Computed values

ordered W₀.₅Mo₀.₅O₃, two-dimensional (2D) nanosheet, +0.8% in-plane biaxial strain by LDA (remark: doubtful) -> ionization energy 8.3 eV
HfSn₂S₅Se, two-dimensional (2D) nanosheet, -2.4% in-plane biaxial strain by PBE -> ionization energy 5.9 eV
BePO₃, two-dimensional (2D) nanosheet by revPBE -> ionization energy 6.3 eV
ordered Mg₀.₅Cd₀.₅Cl₂, two-dimensional (2D) nanosheet, +0.75% in-plane biaxial strain by PBEsol -> ionization energy 7.9 eV
BiSbTe₃, two-dimensional (2D) nanosheet by MS2 -> ionization energy 5.3 eV
ordered W₀.₅Mo₀.₅Se₂, two-dimensional (2D) nanosheet, +1.5% in-plane biaxial strain by PBE -> ionization energy 5.3 eV
ordered InSe₀.₅S₀.₅, two-dimensional (2D) nanosheet by r²SCAN -> ionization energy 6.4 eV
BaSn₃O₄, two-dimensional (2D) nanosheet by rVV10 (remark: doubtful) -> ionization energy 5.3 eV
SnZrTiS6, sheet by LDA -> ionization energy 6.6 eV
Ge2SeTe, sheet, +1% uniaxial strain in its plane, at right angles to a shortest lattice vector by LDA+SOC -> ionization energy 4.5 eV
BiSbSe₂Te, two-dimensional (2D) nanosheet, +1% in-plane biaxial strain by HSE06@PBE -> ionization energy 6.0 eV
ZrMoS₄, two-dimensional (2D) nanosheet, +2.4% in-plane biaxial strain by PBE -> ionization energy 6.2 eV
Zr₂SnPtSe₈, two-dimensional (2D) nanosheet, constrained to the Zr₂SnPtS₈ lattice by PBE -> ionization energy 5.2 eV
lead(II) bromide, two-dimensional (2D) nanosheet by LDA -> ionization energy 7.0 eV
HSnPO₃, two-dimensional (2D) nanosheet, uniaxial strain εyy = +0.75%, y in-plane and ⊥ shortest lattice vector by PBEsol -> ionization energy 6.1 eV
TiSn2S3Se3, sheet by r²SCAN (remark: doubtful) -> ionization energy 6.4 eV
indium monoselenide, two-dimensional (2D) nanosheet, +2% in-plane biaxial strain by PBE -> ionization energy 5.8 eV
InGaS2, sheet by LAK (remark: doubtful) -> ionization energy 6.6 eV
InSbSe₂Te, two-dimensional (2D) nanosheet by HSE06 (remark: doubtful) -> ionization energy 5.5 eV
SnSb2Se2Te2, sheet, +1.6% uniaxial strain along a shortest lattice vector by RPBE (remark: doubtful) -> ionization energy 4.5 eV
GeSb2SeTe3, sheet, -0.5% uniaxial strain along a shortest lattice vector by LDA (remark: doubtful: the k-points may have missed a band edge, or a crossing of bands) -> ionization energy 5.2 eV
GST124, two-dimensional (2D) nanosheet by HSE06 (remark: doubtful) -> ionization energy 5.4 eV
ordered GeS₀.₅Se₀.₅, two-dimensional (2D) nanosheet by HSE06@PBE -> ionization energy 4.9 eV
InGaS3, sheet by HSE03 (remark: doubtful) -> ionization energy 7.4 eV